Computed values

| Compound | Space group | Case | Method | Remark | Result |
|---|---|---|---|---|---|
| MoNb₅ | Cmmm | - | r2SCAN+SOC | - | near-Fermi-level density of states (DOS, window half-width ≈ 0.4 eV) 1.150 states/eV per atom |
| SnRhIrTi | I4̄m2 | - | r2SCAN+SOC | - | near-Fermi-level density of states (DOS, window half-width ≈ 0.4 eV) 0.446 states/eV per atom; mixing energy relative to TiRh₂Sn and TiIr₂Sn in the I4/mmm structure -11.79 meV atom⁻¹ |
| VTa | P4/nmm | 4/4 superlattice | LDA+SOC | - | near-Fermi-level density of states (DOS, window half-width ≈ 0.4 eV) 1.423 states/eV per atom |
| Al₉Nb₂W | Fmmm | - | r2SCAN+SOC | - | near-Fermi-level density of states (DOS, window half-width ≈ 0.4 eV) 0.312 states/eV per atom |
| SnMnMg | P4/nmm | - | r2SCAN+rVV10 | - | near-Fermi-level density of states (DOS, window half-width ≈ 0.4 eV) 0.376 states/eV per atom; maximum local spin moment 3.834 Bohr magnetons |
| SnIn₂Pd₉ | P3̄m1 | - | HISS | - | near-Fermi-level density of states (DOS, window half-width ≈ 0.4 eV) 0.353 states/eV per atom; Hill-averaged shear modulus G_H 49.59 GPa; Hill-averaged Young's modulus 134.8 GPa; max. Γ phonon freq. (computed cell) 201.1 cm^-1; ν_H 0.360; aggregate compressional wave velocity V_P 4.464 km s⁻¹ |
| ordered TiW₀.₅Mo₀.₅SSe₃ | Pmm2 | (010) plane strained biaxially by +2% | vdW-DF-cx | - | near-Fermi-level density of states (DOS, window half-width ≈ 0.4 eV) 0.590 states/eV per atom |
| MgNi2P2 | Fmmm | - | OFR2 | - | near-Fermi-level density of states (DOS, window half-width ≈ 0.4 eV) 0.425 states/eV per atom |
| Ga₂Ti₆BC | C2/m | - | r2SCAN+SOC | - | near-Fermi-level density of states (DOS, window half-width ≈ 0.4 eV) 0.635 states/eV per atom |
| NbHf₃S₈ | P3̄m1 | - | r2SCAN+rVV10 | - | near-Fermi-level density of states (DOS, window half-width ≈ 0.4 eV) 0.330 states/eV per atom |
| VNb₆TaSe₄ | I4mm | - | SCAN+rVV10 | - | near-Fermi-level density of states (DOS, window half-width ≈ 0.4 eV) 0.558 states/eV per atom |
| Cs2CoCl4F2 | I4/mmm | - | PBEsol | - | near-Fermi-level density of states (DOS, window half-width ≈ 0.4 eV) 0.615 states/eV per atom; spin polarization around the Fermi energy -65.77 %; maximum local spin moment 0.791 Bohr magnetons |
| PtV₅ | P1̄ | - | HSE12 | - | near-Fermi-level density of states (DOS, window half-width ≈ 0.4 eV) 0.451 states/eV per atom |
| Ge₂Si₃C₂ | R3m | at 6 GPa | LDA | - | near-Fermi-level density of states (DOS, window half-width ≈ 0.4 eV) 0.151 states/eV per atom |
| YCo | P21/m | - | HSE06 | - | near-Fermi-level density of states (DOS, window half-width ≈ 0.4 eV) 0.551 states/eV per atom |
| Ni₂MoTi₃ | P4/mmm | - | SOGGA | - | near-Fermi-level density of states (DOS, window half-width ≈ 0.4 eV) 1.073 states/eV per atom |
| NbAu2Ga | Cmmm | - | TM | - | near-Fermi-level density of states (DOS, window half-width ≈ 0.4 eV) 0.541 states/eV per atom |
| SnZnBa | Cmcm | - | PBEsol | - | near-Fermi-level density of states (DOS, window half-width ≈ 0.4 eV) 0.403 states/eV per atom |
| MoTaN₂ | P321 | - | PBEsol | - | near-Fermi-level density of states (DOS, window half-width ≈ 0.4 eV) 0.527 states/eV per atom; Hill-averaged shear modulus G_H 107.9 GPa; Hill-averaged Young's modulus 291.5 GPa; C11 437.0 GPa; C12 301.1 GPa; C13 210.7 GPa |
| RuCaBa₂O₆ | I4/m | - | PBEsol | not the ground state | near-Fermi-level density of states (DOS, window half-width ≈ 0.4 eV) 0.413 states/eV per atom; spin polarization around the Fermi energy 58.75 %; maximum local spin moment 1.005 Bohr magnetons |
| Ag₃SF₂ | C2/m | - | optB88-vdW | - | near-Fermi-level density of states (DOS, window half-width ≈ 0.4 eV) 0.324 states/eV per atom |
| Al₈YSc₃ | P3m1 | - | vdW-DF-C09 | - | near-Fermi-level density of states (DOS, window half-width ≈ 0.4 eV) 0.599 states/eV per atom |
| Cu₂ZnBa | C2/m | - | r2SCAN | doubtful | near-Fermi-level density of states (DOS, window half-width ≈ 0.4 eV) 0.504 states/eV per atom |
| AuAgNi₈ | P2/m | - | PBEsol+SOC | - | near-Fermi-level density of states (DOS, window half-width ≈ 0.4 eV) 1.431 states/eV per atom; maximum local spin moment 0.667 Bohr magnetons; highest atom-resolved orbital moment m_L in absolute value 0.056 Bohr magnetons |